First-principles data

When a (100)-oriented surface of Sr2Ag2NiO2Se2 (space group I4/mmm, No. 139) (d_slab = 5.9 Å) is calculated with r²SCAN, the DOS near EF (about ±0.2 eV) is 0.196 states/eV per atom, the spin polarisation near the Fermi level is -37.04 % and the largest local magnetic moment (spin contribution) is 1.603 μB. When a (110)-oriented film of Mg3Ir2Ag (slab thickness of about 11 Å, surface indexed in the ordered cell) is calculated with BEEF-vdW, the DOS near EF (about ±0.2 eV) is 0.429 states/eV per atom. We ran MS-PBEl on a (100)-oriented surface of SrPd2Sb (space group Pnma, No. 62) (d_slab = 11.6 Å) and found that its DOS near EF (about ±0.2 eV) is 0.566 states/eV per atom. We ran r²SCAN on the (110) surface of Ta4NbIr5 (space group P4/mmm) (8.1 Å film) (remark: doubtful) and found that its DOS near EF (about ±0.2 eV) is 0.855 states/eV per atom. When a (101)-oriented surface of Mg4ZrAg5 (space group P4/mmm, No. 123) (d_slab = 12.4 Å) is calculated with GGA-PBEsol (remark: doubtful), the DOS near EF (about ±0.2 eV) is 0.463 states/eV per atom. When a (110)-oriented surface of ordered CoGe0.2Si0.8 (space group P4/m, No. 83) (d_slab = 13.6 Å) is calculated with r2SCAN+rVV10, the DOS near EF (about ±0.2 eV) is 0.374 states/eV per atom. When a (11-20)-oriented surface of Ta3TiC4 (space group R-3m, No. 166) (d_slab = 4.7 Å) is calculated with r2SCAN+SOC, the DOS near EF (about ±0.2 eV) is 0.503 states/eV per atom. When a (101)-oriented surface of TaMoN (space group P4/nmm, No. 129) (d_slab = 8.6 Å) is calculated with GGA-PBEsol, the DOS near EF (about ±0.2 eV) is 0.572 states/eV per atom. We ran GGA-PBEsol on Y3Pt2Ni (space group P4/mmm, No. 123) and found that its DOS near EF (about ±0.2 eV) is 0.564 states/eV per atom. We ran GGA-PBEsol on a (11-20)-oriented surface of Au3Ag2In (space group P-6m2, No. 187) (d_slab = 8.9 Å) and found that its DOS near EF (about ±0.2 eV) is 0.316 states/eV per atom. When a (110)-oriented surface of Ag6ZnSn2 (space group Immm, No. 71) (d_slab = 5.7 Å) is calculated with HSE06 (remark: doubtful), the DOS near EF (about ±0.2 eV) is 0.323 states/eV per atom. We ran HSE06 on CaPt2In (space group P6_3/mmc, No. 194) and found that its DOS near EF (about ±0.2 eV) is 0.344 states/eV per atom. When the (001) surface of NbSn2 (space group I4/mmm) (18.5 Å film) is calculated with HSEsol, the DOS near EF (about ±0.2 eV) is 0.372 states/eV per atom. We ran r2SCAN+SOC on the (100) surface of CaPtPdGa2 (space group P4/nmm) (4.1 Å film) and found that its DOS near EF (about ±0.2 eV) is 0.427 states/eV per atom. We ran r2SCAN+D3(BJ)-ATM on AgSn (space group I4/m, No. 87) and found that its DOS near EF (about ±0.2 eV) is 0.359 states/eV per atom. We ran mBEEF on a (110)-oriented surface of VNi2Zn (space group P4/mmm, No. 123) (d_slab = 5.4 Å) and found that its DOS near EF (about ±0.2 eV) is 0.788 states/eV per atom.